Calculated properties

Ba2GeTe5 (#8) by hybrid DFT (HSE06) → energy of formation -1.02 eV/atom
Ru4Al3Sn (#47) by PET-OMat-S (machine-learned potential) → energy of formation -0.47 eV/atom
ordered Zn0.5Cd0.5HOCl (#156) by BEEF-vdW → energy of formation -1.14 eV/atom
Sc4GaAlN6 (#38) by PET-OMat-S (machine-learned potential) → energy of formation -1.44 eV/atom
TaSn2 (#140) by RPA@r2SCAN → energy of formation -0.06 eV/atom
ordered InP0.8Sb0.2 (#44) by r2SCAN+D4 → energy of formation -0.32 eV/atom
BeZn3Se4 (#156) by PET-OMAD-S+D3(BJ) (machine-learned potential) → energy of formation -0.61 eV/atom
Ta3Mo5 (C2) by AM05 (remark: doubtful: it includes the strain energy of another functional's geometry) → energy of formation -0.15 eV/atom
Sn3Ge4 (#166) by DFT (r2SCAN) → energy of formation 0.04 eV/atom
HfTi3N4 (Pmmm) by r2SCAN+SOC → energy of formation -1.91 eV/atom
elpasolite K2NaInF6 by DFT (r2SCAN) → energy of formation -2.99 eV/atom
Hf2TiS5Se (#8) by r2SCAN+rVV10 → energy of formation -1.73 eV/atom
Rb2AuCl (#63) by r2SCAN+SOC → energy of formation -1.25 eV/atom
ordered Y3Sn0.5Ge0.5C (#225) by MACE-MPA-0 (machine-learned potential) → energy of formation -0.63 eV/atom
NaTlI2 (R3m) by DFT (PBEsol) → energy of formation -1.04 eV/atom
SrSbO2Cl (Cmcm) by MACE-MPA-0 (machine-learned potential) → energy of formation -2.25 eV/atom